When BaSrIn2Sn2H2 (No. 6) (periodic 1/1 multilayer) is calculated with DFT-PBEsol, the calculated band gap is 0.3 eV.
When CsAuHgTeSe (No. 51) (periodic 2/2 multilayer) is calculated with hybrid DFT (HSE06), the atomic volume is 36 Å³ per atom.
When AgSbSe (Pnma) is calculated with PET-OMat-S (machine-learned potential), the shear modulus (VRH average) is 10.27 GPa, the E_VRH is 28.14 GPa, the highest Γ-point phonon frequency of the simulation cell is 214.6 cm-1, the Poisson's ratio (Voigt–Reuss–Hill average) is 0.370, the isotropic aggregate VP is 2.969 km/s and the vt (polycrystal) is 1.347 km/s.
When a 2D sheet of Po2Bi2S (2L, θ = 180°, Po atop Po) is calculated with PBEsol+D3, the binding energy per unit area between the two layers is 0.315 J/m^2.
We ran DFT-PBEsol on InGaPSb (No. 17) and found that its 589 nm reflectivity is 38.87 %, its real refractive index (589 nm) is 4.021, its extinction coefficient at 589 nm is 1.049, its real refractive index (193 nm) is 0.891 and its extinction coefficient at 193 nm is 2.355.
When Cr4Fe2AlGa (No. 47) (periodic 1/1 multilayer) is calculated with SevenNet-0 (machine-learned potential), the atomic volume is 12 Å³ per atom.
When W2RuAg (P4/mmm) is calculated with DFT-PBEsol, the electronic density of states near the Fermi level (within about 0.4 eV) is 0.647 states/eV per atom.
When Sc2NiPd (No. 123) (periodic 1/1 multilayer) is calculated with DFT-PBEsol, the B0 is 121 GPa.
When ordered AlSe0.5S0.5 (No. 67) (periodic 2/2 multilayer) is calculated with DFT (r2SCAN), the atomic volume is 19 Å³ per atom.
When VFe2Si (F-43m) is calculated with rMS-RPBEl (remark: doubtful), the electronic density of states near the Fermi level (within about 0.4 eV) is 0.650 states/eV per atom, the near-EF spin polarization is -23.27 % and the maximum atom-resolved spin moment is 2.417 Bohr magnetons.
When Zr2NbVC2N2 (No. 10) (periodic 2/2 multilayer) is calculated with hybrid DFT (HSE06), the electronic density of states near the Fermi level (within about 0.4 eV) is 0.268 states/eV per atom.
When MnCoPtGa (F-43m) is calculated with DFT-PBEsol, the heat of formation is -0.4 eV atom⁻¹.